First-principles data

Within an optimally tuned hybrid (PBE-based), monoclinic YCuS₂ (yttrium copper sulfide) in #14 is found to have a tuned SR EXX fraction of 29.0 % and a Wannier spread Ω of the orbital used for tuning of 2.30 Å². Within an optimally tuned hybrid (PBE-based), CsPbI3 in Cmcm is found to have a tuned SR EXX fraction of 43.2 % and a Wannier spread Ω of the orbital used for tuning of 2.58 Å². NiAs-type BaO in P63/mmc was studied in an optimally tuned hybrid (PBE-based), where its tuned SR EXX fraction equals 22.6 % and its Wannier spread Ω of the orbital used for tuning equals 1.78 Å². monoclinic BiSbS₃ in #11 was studied in an optimally tuned hybrid (PBE-based), where its tuned SR EXX fraction equals 19.4 % and its Wannier spread Ω of the orbital used for tuning equals 3.25 Å². Within an optimally tuned hybrid (PBE-based), Ga4Al2O9 in C2/m is found to have a tuned SR EXX fraction of 28.8 % and a Wannier spread Ω of the orbital used for tuning of 0.92 Å². tetragonal BiOI in #129 was studied in an optimally tuned hybrid (PBE-based), where its tuned SR EXX fraction equals 34.7 % and its Wannier spread Ω of the orbital used for tuning equals 3.27 Å². NaBiTi2O6 in R3 was studied in an optimally tuned hybrid (PBE-based), where its tuned SR EXX fraction equals 20.9 % and its Wannier spread Ω of the orbital used for tuning equals 1.07 Å². Within an optimally tuned hybrid (PBE-based), orthorhombic ordered Hg₀.₅Zn₀.₅S in #26 is found to have a tuned SR EXX fraction of 25.6 % and a Wannier spread Ω of the orbital used for tuning of 2.35 Å². monoclinic CuGa₂Si₂As₅ in #5 was studied in an optimally tuned hybrid (PBE-based), where its tuned SR EXX fraction equals 25.5 % and its Wannier spread Ω of the orbital used for tuning equals 3.46 Å². Within an optimally tuned hybrid (PBE-based), monoclinic YInSb₂O₈ in #13 is found to have a tuned SR EXX fraction of 27.7 % and a Wannier spread Ω of the orbital used for tuning of 0.95 Å². Within an optimally tuned hybrid (PBE-based), tetragonal MgGa₂S₄ (magnesium gallium sulfide) in #82 is found to have a tuned SR EXX fraction of 32.0 % and a Wannier spread Ω of the orbital used for tuning of 1.93 Å². Within an optimally tuned hybrid (PBE-based), monoclinic In₂Ga₄O₉ (indium gallium oxide) in #12 is found to have a tuned SR EXX fraction of 26.8 % and a Wannier spread Ω of the orbital used for tuning of 1.07 Å².